r2SCAN predicts that Ca3 Sn2 [#96] has an electron band mass of 0.51 m_e. r²SCAN+U predicts that Cr1 Mn1 O6 W1 [#2] has an electron band mass of 4.10 m_e. r²SCAN+rVV10 predicts that Be2 Bi1 Cl8 Rb1 [#148] has an electron band mass of 4.50 m_e. r²SCAN+U predicts that Bi5V2O12 [C2] has an electron band mass of 13.00 m_e. r²SCAN+rVV10 gives Br8 K6 Pu1 [#148] an electron band mass of 0.38 m_e. r²SCAN+U predicts that Co1 O4 Rb3 [#44] has an electron band mass of 5.30 m_e. r²SCAN+rVV10 predicts that C5H8BF3N2 [#11] has an electron band mass of 3.00 m_e. r²SCAN+rVV10 gives Ag6MgBr8 [Fm-3m] an electron band mass of 0.24 m_e.